First-principles data

Q: What does DFT (r2SCAN) give for ordered MgSe0.25Te0.75 [No. 121] ((001) in-plane biaxial strain of +1.6%)?
A: The lowest zone-center optical phonon frequency (negative if imaginary) is 65.77 1/cm, the ⟨ε_∞⟩ is 4.831, the long-wavelength index of refraction (isotropic average) is 2.198 and the birefringence (n_e − n_o) is -0.009.

Q: What does DFT (PBEsol) give for TiCu3S4 [I-42m]?
A: The lowest zone-center optical phonon frequency (negative if imaginary) is 65.27 1/cm.